Calculated properties

compound; space group; system; method; remark; energy difference ΔE with respect to the wurtzite phase [meV/atom]
InN (indium mononitride); P-6m2; -; GFN1-xTB (tight binding); -; 390.1
AlN; P-6m2; -; rSCAN; -; 888.3
AlSb; P63/mmc; -; SevenNet-0 (machine-learned potential); -; 198.1
GaN (gallium mononitride); P63/mmc; -; MACE-MPA-0 (machine-learned potential); -; 555.1
6H-zinc monoselenide; P63mc; initially P63mc; DFT-PBE; -; -2.22
ZnO; P63/mmc; -; DFT (LDA); -; 296.7
CdTe (cadmium(II) telluride); P3m1; -; PBE+D3(BJ); -; 308.3
wurtzite magnesium telluride; P63mc; Cmc2₁ starting structure; DFT-PBE; doubtful: it includes the strain energy of another functional's geometry; 0.02
zinc-blende cadmium monosulfide; -; -; DFT-PBE; doubtful: it includes the strain energy of another functional's geometry; 0.29
zinc-blende niobium(III) nitride; -; -; DFT-PBE; doubtful: it includes the strain energy of another functional's geometry; 40.34
BN; F-43m; -; PET-OMAD-S (machine-learned potential); -; -20.68
zinc-blende InSb; F-43m; -; revTPSS; -; -9.80